Calculated properties

Cd2Mg3S3Se2 (space group Imm2, No. 44), ε_biax = +1.6% in the (010) plane
functional: PBEsol
CBM effective mass: 0.18 m₀

Cs4Ge2Cl4IBr3 (space group Amm2, No. 38)
functional: r2SCAN
CBM effective mass: 0.28 m₀

B8 magnesium telluride, +1% axial strain along [1-100] at fixed cross-section
functional: PBEsol
CBM effective mass: 0.28 m₀

Cs2KYBr6 (space group Fm-3m, No. 225)
functional: HSE06
CBM effective mass: 0.37 m₀

sulphur trioxide (space group P2_1/c, No. 14), -1% [001] uniaxial strain
functional: rev-vdW-DF2
CBM effective mass: 0.82 m₀

C3H6O (space group P2_1/c, No. 14), at 6 gigapascals
functional: rVV10
remark: doubtful
CBM effective mass: 2.67 m₀

Hf5SnN8 (space group F-43m, No. 216)
functional: PBEsol
CBM effective mass: 0.39 m₀

AlBN2 (space group P-4m2), +1.5% biaxial strain in the (110) plane
functional: WC
CBM effective mass: 0.41 m₀

ZnWSe4 (space group Cc)
functional: AK13
CBM effective mass: 0.73 m₀

rhombohedral bismuth telluride (space group R-3m, No. 166), +2.4% [0001] uniaxial strain
functional: HSE06+D3
CBM effective mass: 0.12 m₀
observed: unstrained Bi2Te3 (tetradymite, R-3m): electron mass = 0.58 m_e (density-of-states)

Al2NbVO8 (space group Pmma, No. 51), ε_biax = +1.2% in the (001) plane
functional: r2SCAN
remark: doubtful
CBM effective mass: 4.12 m₀

Cs3NbO4 (space group I-42m, No. 121), constrained to the Rb3NbO4 lattice
functional: PBEsol
CBM effective mass: 0.46 m₀